Compound  Space group  Case  Method  Remark  Result  observed
CIn₂La₆O  Fm3̄m  Si_C, 1 of 4 replaced  r²SCAN+SOC  -  density of electronic states g(E) within roughly 0.4 eV on either side of the Fermi level 0.527 states/eV per atom  -
AgGaOS  P21/c  (110) surface, 9.2 Å film  DFT (r2SCAN)  -  electron affinity 4.12 eV  -
B₂O₆PtSr  R3̄  -  hybrid DFT (HSE06)  -  theoretical maximum gap around the Fermi energy 4.119 eV; theoretical HOMO-LUMO energy gap ΔE_HL 4.119 eV  -
Mg₂Se₃TeZn₂ (010) surface  Cm  d_slab = 10.4 Å  HISS  -  theoretical band gap E_g 3.47 eV  -
Ca₃Cu₄Ga₄  I4̄3m  -  DFT (r2SCAN)  -  density of electronic states g(E) within roughly 0.4 eV on either side of the Fermi level 0.420 states/eV per atom  -
Ag₂AuF₆Ga  C2/m  -  hybrid DFT (HSE06)  -  lattice constant a 7.127 angstrom; b lattice parameter 8.749 angstrom; c lattice constant 5.240 angstrom; theoretical density 6.593 g/cm³; mean nearest-neighbour distance 1.993 angstrom; β angle of the conventional unit cell 113.1 °  -
barium oxide  F4̄3m  -  DD-r²SCANH  -  theoretical band gap E_g 4.54 eV  BaO (rocksalt, Fm-3m): band gap = 4.0 eV
Cu₆O₈Zn  Fm3̄m  -  LDA+U  -  density of electronic states g(E) within roughly 0.4 eV on either side of the Fermi level 0.450 states/eV per atom  -
Ag₂Al₉Cu₂Ni₂  P3m1  Fe_Cu (site 2 of 2), 1 of 6 replaced  GAM  -  density of electronic states g(E) within roughly 0.4 eV on either side of the Fermi level 0.249 states/eV per atom  -
Ag₂AlY  Fm3̄m  -  DFT (PBEsol)  doubtful: the k-mesh, or the interpolation on it, may be too coarse  density of electronic states g(E) within roughly 0.4 eV on either side of the Fermi level 0.459 states/eV per atom  -
Br₃Cl₄Cs₄IPb₂  Amm2  -  PET-MAD-S 1.6 (machine-learned potential)  -  ω_max(Γ) of the simulation cell 266.7 1/cm; mixing enthalpy with respect to I4/mmm Cs₂PbCl₂Br₂ and I4/mmm Cs₂PbCl₂I₂ 1.555 meV/atom  -
Fr₂Se₃ (110) surface  Cmc2₁  d_slab = 6.5 Å  DFT (PBEsol)  -  surface formation energy 0.14 J/m²  -